{"formula": "Pt3Cd", "sg": "Pm-3m", "case": "+1.6% biaxial strain in the (001) plane, other dimensions held", "xc": "r2SCAN meta-GGA", "remark": "without LO-TO splitting", "ω_max(Γ) [1/cm]": 174}
{"formula": "D03 AlCu3", "xc": "AM05", "density of electronic states g(E) within roughly 0.2 eV on either side of the Fermi level [states/eV per atom]": 0.265, "average Fermi velocity [10⁵ m/s]": 11.87}
{"formula": "A15 IrTi3", "case": "(001) plane strained biaxially by +3.6%", "xc": "r2SCAN+D3(BJ)-ATM", "density of electronic states g(E) within roughly 0.2 eV on either side of the Fermi level [states/eV per atom]": 1.030, "E_strained − E_unstrained [meV/atom]": 8.450, "mean in-plane stress σ∥ (positive = tensile) [GPa]": 3.561}
{"formula": "tetragonal AlRu3TaZn", "sg": "I4/mmm, tetragonal", "xc": "MACE-MPA-0 (machine-learned potential)", "arithmetic mean of the Voigt and Reuss shear moduli [GPa]": 103.4, "modulus of elasticity (Hill average) [GPa]": 265.0, "highest Gamma-point phonon wavenumber of the calculated cell [1/cm]": 288.2, "enthalpy of mixing ΔH_mix from the P4/mmm end members TaRu3Al2 and TaRu3Zn2 [meV/atom]": -4.702, "ν_VRH": 0.282, "polycrystalline longitudinal elastic wave velocity vl [km s⁻¹]": 5.576}
{"formula": "hexagonal Ru2Ta", "sg": "P63/mmc, hexagonal", "xc": "PET-OMat-S (machine-learned potential)", "incompressibility [GPa]": 255}
{"formula": "SnGeSi6", "sg": "Amm2", "xc": "GFN1-xTB (tight binding)", "mean atomic volume [A^3/atom]": 23.3}
{"formula": "triclinic Al4GaN4P", "sg": "P1, triclinic", "xc": "DFT (PBEsol)", "mean electronic dielectric constant ε∞": 6.156, "directionally averaged long-wavelength refractive index": 2.481}
{"formula": "hexagonal AgCuNa2Te2", "sg": "P-6m2, hexagonal", "xc": "DFT (PBEsol)", "mean atomic volume [A^3/atom]": 24.7}
{"formula": "NaLuO2", "sg": "I41/amd", "xc": "r2SCAN meta-GGA", "κl,avg (300 K) [W/m·K]": 10.20, "phonon thermal conductivity κph in the plane normal to c at 300 K [W/m·K]": 11.12, "lattice contribution to the c-axis thermal conductivity at 300 K [W/m·K]": 8.363, "orientation-averaged phonon thermal conductivity at 300 K for isotopically pure material [W/m·K]": 10.21}
{"formula": "ilmenite-type manganese metagermanate", "xc": "HSE06 hybrid DFT", "remark": "without LO-TO splitting", "ω_max(Γ) [1/cm]": 712}
{"formula": "hexagonal BeSTe2Zn2", "sg": "P63mc, hexagonal", "case": "(11-20) plane strained biaxially by -1.5%", "xc": "HSE12s", "calculated minimum direct band gap [eV]": 1.505}
{"formula": "hexagonal AsBrS", "sg": "P63mc, hexagonal", "xc": "PET-OMat-S+D3(BJ) (machine-learned potential)", "mean atomic volume [A^3/atom]": 24.3}